CuAgO (Cmme)
functional: MACE-MPA-0 (machine-learned potential)
volume: 15.8 Å³/atom

CuAu-I ordered InGaAs₂
functional: PET-OMAD-S (machine-learned potential)
volume: 25.4 Å³/atom

hexagonal Ga₂SeS (P6̄m2, hexagonal)
functional: PET-OMat-S+D3(BJ) (machine-learned potential)
volume: 23.0 Å³/atom

triclinic Rb₄B₄Se₉S₃ (P1, triclinic)
functional: r²SCAN
formation energy: -0.72 eV/atom

Janus SnSSe
functional: r2SCAN+D3(BJ)
volume: 24.5 Å³/atom

monoclinic CrReO₆ (P2₁/m, monoclinic)
functional: rev-vdW-DF2
remark: doubtful
density of states within about 0.4 eV of the Fermi level: 0.268 states/eV per atom

B2 YIr (Pm3̄m, cubic), (1 1 0) slab, 4.8 Å film
functional: r²SCAN
mean distance to the nearest neighbour: 2.803 Å
distance between the film's outermost nuclei: 2.513 Å
shortest distance between two atoms: 2.803 Å

NiAs-type PtSn (P63/mmc), (10-10) surface, 14.3 Å film
functional: optB88-vdW
work function: 4.34 eV

tetragonal ThRh₂Si₂ (I4/mmm, tetragonal), Ga incorporated on the Si sublattice, 1 in 10
functional: r²SCAN
substitution energy: 0.58 eV

SiGe (P3m1), neutral Ge interstitial, 32-atom cell, Ge-rich
functional: GGA-PBEsol
formation energy: 3.07 eV

trigonal Al₃As₂Sb (P3m1, trigonal), (112̄0) slab, 8.3 Å film
functional: HSE
calculated smallest direct gap: 1.887 eV

Sr2ZrNbO6 (P4/m)
functional: GGA-PBEsol
formation energy: -3.14 eV/atom

Na2HF (P4/mmm), (110) surface, 9.4 Å film
functional: GGA-PBEsol
calculated smallest direct gap: 3.789 eV

orthorhombic SnGeSi₂O₈ (Imm2, orthorhombic), neutral vacant Si site (site 1 of 2), 36-atom cell, from the pure elements
functional: GGA-PBE
remark: doubtful: it includes the strain energy of another functional's geometry
formation energy: 13.05 eV

tetragonal Sr₂TiTaO₆ (P4/mmm, tetragonal)
functional: rVV10
density of states within about 0.4 eV of the Fermi level: 0.213 states/eV per atom

orthorhombic TaWN₂ (Imm2, orthorhombic), (1 0 0) slab, 5.8 Å film
functional: r²SCAN
work function: 4.61 eV

trigonal Ga₃P₂Sb (P3m1, trigonal), Te incorporated on the Sb sublattice (site 2 of 2), 25% Te
functional: GGA-PBEsol
lattice constant a: 3.983 Å
lattice constant c: 20.02 Å
mean distance from the doped site to its 4 nearest neighbours: 2.701 Å
change in volume per atom: 0.860 %

orthorhombic IrCuAl₂ (Cmme, orthorhombic)
functional: rev-vdW-DF2
density of states within about 0.2 eV of the Fermi level: 0.084 states/eV per atom

rhombohedral BiSbTe₃ (R3m, rhombohedral), sheet, 2 layers
functional: PBE+D3(BJ)
remark: doubtful
electron affinity: 4.41 eV

tetragonal NbSiAs (P4/nmm, tetragonal)
functional: GGA-PBE
formation energy: -0.60 eV/atom

TiCrC2 (R-3m)
functional: GGA-PBEsol
lowest optical phonon at the zone centre (negative if imaginary): 178.9 cm⁻¹

rock-salt SrTe (Fm-3m), (110) surface, 7.0 Å film
functional: vdW-DF
ionization energy: 3.43 eV

cubic Na₃LiF₄ (Pm3̄m, cubic)
functional: GGA-PBE
density: 2.623 g/cm³
mean distance to the nearest neighbour: 2.291 Å
lattice constant a: 4.581 Å
mean distance from Li to its 6 nearest neighbours: 2.291 Å
mean distance from Na to its 6 nearest neighbours: 2.291 Å

monoclinic Si (elemental silicon) (C2/m, monoclinic), (0 0 1) slab, 11.1 Å film, hydrogen-capped
functional: HSE06@PBE
ionization energy: 5.37 eV

rhombohedral V₃Cr₃Si₂ (R32, rhombohedral)
functional: SCAN
remark: doubtful: it includes the strain energy of another functional's geometry
formation energy: -0.35 eV/atom

monoclinic GeSi₅N₈ (Pm, monoclinic), Al incorporated on the Si sublattice (site 3 of 5), 1 in 10
functional: GGA-PBEsol
substitution energy: 1.38 eV

zinc-blende ZnSe (F-43m), (110) surface, 7.9 Å film
functional: HSE
calculated smallest direct gap: 3.144 eV
measured: bulk ZnSe (cubic, F-43m): band gap = 2.67 eV (300 K)

MnPtSeS₃, sheet
functional: PBE+U
largest spin moment on one atom: 3.473 μB

LaYNb2O8 (C2), neutral Nb vacancy (site 2 of 2), 24-atom cell
functional: r²SCAN
net spin moment of the cell: 1 μB
largest spin moment on one atom: 0.304 μB

orthorhombic HfTiSi₂ (Pmc2₁, orthorhombic), (1 1 0) slab, 9.0 Å film
functional: GGA-PBEsol
work function: 3.47 eV

tetragonal Ce₂BiO₂ (I4/mmm, tetragonal), (1 0 1) slab, 7.6 Å film
functional: GGA-PBEsol
largest spin moment on one atom: 0.603 μB

orthorhombic Sb₂Te₃ (diantimony tritelluride) (Pnma, orthorhombic)
functional: PBE+D3(BJ)
hole mass (harmonic mean over directions): 1.345 m_e
measured: Sb2Te3 (trigonal, R-3m): hole mass = 0.34 m_e (density-of-states)